Calculated properties

Within DFT-r2SCAN, MgScPt (Cmcm) (-4.5% biaxial strain in the (001) plane) is found to have a longest distance from Pt to its first shell of neighbours of 3.037 Å and a strain normal to the (001) plane of 5.603 %. PtSBr$_2$ (No. 11) (-1% biaxial strain parallel to (100)) was studied in r2SCAN+rVV10, where its longest distance from Pt to its first shell of neighbours equals 2.504 Å and its strain normal to the (100) plane equals 1.187 %. NbPt (No. 51) ([001] axis strained uniaxially by -0.8%) was studied in DFT-r2SCAN, where its longest distance from Pt to its first shell of neighbours equals 2.898 Å and its mean transverse strain equals 0.224 %. PtAu$_3$ (No. 12) (-2.4% biaxial strain parallel to (001)) was studied in DFT-r2SCAN, where its longest distance from Pt to its first shell of neighbours equals 2.929 Å and its strain normal to the (001) plane equals 4.199 %. Within DFT-r2SCAN, PtNiGeSi (Pmm2) (at 5 GPa) is found to have a longest distance from Pt to its first shell of neighbours of 2.830 Å and a change in volume of -3.011 %. Within DFT-r2SCAN, TaNbPt2 (C2/m) (+1.6% biaxial strain in the (001) plane) is found to have a longest distance from Pt to its first shell of neighbours of 2.940 Å and a strain normal to the (001) plane of -1.161 %. Within DFT-r2SCAN, Ta2PtPd (Cmmm) is found to have a longest distance from Pt to its first shell of neighbours of 2.850 Å. Pt$_2$P$_3$N (No. 4) ([010] axis strained uniaxially by -1.5%) was studied in DFT-r2SCAN, where its longest distance from Pt to its first shell of neighbours equals 2.426 Å and its mean transverse strain equals 0.324 %. MoPt2-type WPt$_2$ (+3% biaxial strain parallel to (001)) was studied in DFT-r2SCAN, where its longest distance from Pt to its first shell of neighbours equals 2.854 Å and its strain normal to the (001) plane equals -1.852 %.